Compound  Space group  Functional  Remark  Result
HfNbSe4  P2/m  MS0  -  density of states within about 0.2 eV of the Fermi energy 0.407 states/eV per atom
hexagonal Be$_{5}$Zr  P6/mmm  r²SCAN  -  density of states within about 0.2 eV of the Fermi energy 0.260 states/eV per atom; Drude plasma energy ħω_p averaged over directions 3.576 eV; intraband plasma frequency ω$_{p}$ (E ∥ ab) 3.528 eV; intraband plasma energy for polarisation parallel to the c axis 3.672 eV; mean ρ$_{0}$ × λ over crystal directions 19.32 10⁻¹⁶ Ω m²; bulk resistivity × MFP, basal plane 19.19 10⁻¹⁶ Ω m²
tetragonal MgGa$_{2}$Al$_{2}$  I4/mmm  HSE  -  density of states within about 0.2 eV of the Fermi energy 0.268 states/eV per atom
hexagonal Sn$_{2}$Se  P6$_{3}$/mmc  WC  doubtful  density of states within about 0.2 eV of the Fermi energy 0.402 states/eV per atom